DFT results

| Formula | Space group | Case | Functional | Remark | Result |
|---|---|---|---|---|---|
| Na2TeF6 | P312, #149 | - | LDA | - | volume per atom 14 Å³ per atom |
| γ′-TaCo3 | - | - | SCAN+rVV10 | - | density of states within about 0.4 eV of the Fermi energy 0.743 states/eV per atom |
| GeTe | - | As_Te (2-fold site) in a sheet, site fraction 1/16 | HSE06 | - | calculated width of the largest electronic gap close to E_F 1.246 eV; calculated energy of the lowest unoccupied state relative to the highest occupied state 0.000 eV |
| HfTa2Nb2 | R-3m, #166 | (10-11) facet, 11.7 Å thin film | r2SCAN | - | γ_surf 2.6 J/m² |
| DyPd2In | Fm-3m | (110) surface, 4.7 Å film | GAM | - | work function φ 3.2 eV |
| Ba3CaMg | Cmcm, #63 | (001) facet, 9.3 Å thin film | r2SCAN | - | density of states within about 0.2 eV of the Fermi energy 1.536 states/eV per atom |
| RbK3Ag2Sb2 | Pm, #6 | neutral v_K (site 3 of 3), 32 atoms per supercell | r²SCAN+D3(BJ) | doubtful | total spin moment per cell 1 μB |
| FePdP | P4/nmm, #129 | (100) facet, 7.2 Å thin film | r2SCAN | doubtful | spin polarisation in the vicinity of the Fermi level -34.77 % |
| CuInCr4Se8 | I-4m2, #119 | Cl_Se (next to 3 Cr and 1 Cu), site fraction 1/16 | HSE06 | - | total spin moment per cell 24.88 μB; highest spin moment of any atom 3.328 μB |
| Ga5PAs3Sb | R3m, #160 | (11-20) facet, 4.0 Å thin film | HSE06 | - | calculated smallest direct gap 2.396 eV |
| Li2TeI6 | - | sheet | HSE06 | - | electron affinity 4.0 eV |
| α-PbCl2-type MnF2 | - | (001) facet, 10.3 Å thin film | r2SCAN | not the ground state | electron affinity 3.4 eV |
| CuFeSb | R-3m, #166 | Co_Fe, site fraction 1/8 | r2SCAN | - | density of states within about 0.4 eV of the Fermi energy 0.588 states/eV per atom; spin polarisation in the vicinity of the Fermi level -32.39 %; total spin moment per cell 15.34 μB; highest spin moment of any atom 2.416 μB |
| PbCdSn2Te4 | C2/m | (010) surface, 4.4 Å film | rev-vdW-DF2 | doubtful: it includes the strain energy of another functional's geometry | γ_surf 0.3 J/m² |
| Nb3Si2 | P4/mbm, #127 | (100) facet, 6.7 Å thin film | r²SCAN+SOC | doubtful: it includes the strain energy of another functional's geometry | γ_surf 2.7 J/m² |
| La6CoRhC8 | P-1, #2 | - | MACE-MPA-0 (machine-learned potential) | - | volume per atom 17 Å³ per atom |